Simulation summary

PBE+D3(BJ) predicts that K3Sb (P6_3/mmc) has an average electron effective mass of 0.12 m_0.

DFT (PBEsol) predicts that 2H-WSe2 has an average electron effective mass of 0.44 m_0.

DFT (PBEsol) gives YInAl2N4 (Pmmm) (remark: doubtful) an average electron effective mass of 0.16 m_0.

DFT (PBEsol) gives AgAlS2 (P3m1) (ε = +2% along [1-100], all other strain components zero) (remark: doubtful) an average electron effective mass of 0.37 m_0.

DFT (PBE) gives ZrSiC2 (R3m) an average electron effective mass of 0.48 m_0.

DFT (r2SCAN) gives Sc2S2Se (I-4m2) an average electron effective mass of 0.29 m_0.

PBEsol+U predicts that Pb2ZrHfO6 (P4mm) has an average electron effective mass of 0.33 m_0.

DFT (PBE) predicts that BaSrHf2O6 (P4/mmm) (-2% strain applied along the [001] axis) has an average electron effective mass of 0.46 m_0.

TPSS gives Sc5AlN6 (R3) (lattice parameters set to Ga5AlN6 values) an average electron effective mass of 1.67 m_0.

DFT-LDA gives ScBi2GaO6 (R-3) an average electron effective mass of 0.45 m_0.

DFT (PBE) predicts that BiSbAs2O10 (P-1) has an average electron effective mass of 0.66 m_0.

DFT-LDA gives GeSi11 (P3m1) an average electron effective mass of 0.28 m_0.

DFT (PBEsol) gives Ba2HfZrO6 (P4/mmm) ((110) in-plane biaxial strain of -1.6%) an average electron effective mass of 0.47 m_0.

GFN1-xTB (tight binding) predicts that SnSi4C5 (R3m) (-1.6% strain applied along the [0001] axis) has an average electron effective mass of 0.62 m_0.

AM05 predicts that AlB2N3 (Cmc2_1) (at 4 GPa) has an average electron effective mass of 0.87 m_0.

DFT (PBEsol) gives Mg2SnSiO6 (R3) an average electron effective mass of 0.37 m_0.

DFT-LDA gives In5AlP6 (P-4m2) (remark: doubtful: the result may owe much to the strain of another method's geometry) an average electron effective mass of 0.07 m_0.

PBE+D3 predicts that CdSn3O4 (P4mm) has an average electron effective mass of 0.93 m_0.

DFT (r2SCAN) predicts that Hf3Ti3N4O6 (Cm) ((001) in-plane biaxial strain of +2.4%) has an average electron effective mass of 1.38 m_0.

DFT-LDA predicts that ZnSe (R3m) (lattice parameters set to ZnS values) has an average electron effective mass of 0.12 m_0. When unstrained ZnSe (phase not stated) is measured, the electron mass is 0.16 m_e (4.2 K, photoluminescence).

DFT-LDA predicts that ZrTi3O8 (P-4m2) (at 16 GPa) has an average electron effective mass of 0.52 m_0.

DFT (r2SCAN) gives AlScO3 (Pm-3m) an average electron effective mass of 0.65 m_0.

rev-vdW-DF2 gives WMo3Te8 (Imm2) (-1.2% uniaxial strain along [010]) (remark: doubtful) an average electron effective mass of 0.48 m_0.

DFT (r2SCAN) gives GeSi2O6 (C2/c) (lattice parameters set to SnSi2O6 values) an average electron effective mass of 0.54 m_0.

DFT (PBE) gives WMoO6 (Amm2) (at 1.5 GPa) an average electron effective mass of 0.45 m_0.

DFT (r2SCAN) predicts that MgSO4 (Cmcm) has an average electron effective mass of 0.49 m_0.

DFT (PBE) predicts that RbAsF6 (R-3) has an average electron effective mass of 1.09 m_0.

DFT (r2SCAN) gives SnGeO4 (F-43m) an average electron effective mass of 0.32 m_0.

WC predicts that La2BiAlO6 (R-3) has an average electron effective mass of 0.87 m_0.

DFT (PBEsol) predicts that α-PbO2-type GeO2 has an average electron effective mass of 0.22 m_0.

DFT (PBE) predicts that pyrite-type CdSe2 ((001) in-plane biaxial strain of +1%) has an average electron effective mass of 0.43 m_0.

PBE+D3(BJ) gives LiGaBr4 (Cmmm) an average electron effective mass of 0.27 m_0.